* bare W(110), tris(tert-butoxy)(hydroxy)silane adsorbed on a full inhibitor layer of aniline (bound by aniline → C6H6N* + ½ H2; 2.7 per nm²), less one molecule per cell,, 1.48 nm² cell: transition-state theory on optB88-vdW//r2SCAN+rVV10 (remark: not checked against measurements; with estimated vibrations) Arrhenius activation energy of molecular desorption (250 °C) 1.59 eV, log10 of the rate constant of molecular desorption in s⁻¹ (150 °C) 0.7, log10 of the rate constant of molecular desorption in s⁻¹ (250 °C) 4.4, log10 of the rate constant of molecular desorption in s⁻¹ (350 °C) 6.8
* amorphous HfO2 with 6.7×10¹⁴ OH/cm², trichloro(cyclopentadienyl)hafnium adsorbed on a full inhibitor layer of acetic acid (bound by AcOH + OH* → C2H3O2* + H2O; 6.7 per nm²), simulation cell cross-section 1.19 nm²: transition-state theory on r2SCAN+rVV10 (remark: not checked against measurements; one patch of a glass that a learned potential made; with estimated vibrations) Arrhenius activation energy of molecular desorption (250 °C) 1.06 eV, log10 of the prefactor of molecular desorption in s⁻¹ (250 °C) 19.8, log10 of the rate constant of molecular desorption in s⁻¹ (150 °C) 7.1, log10 of the rate constant of molecular desorption in s⁻¹ (250 °C) 9.6, log10 of the rate constant of molecular desorption in s⁻¹ (350 °C) 11.2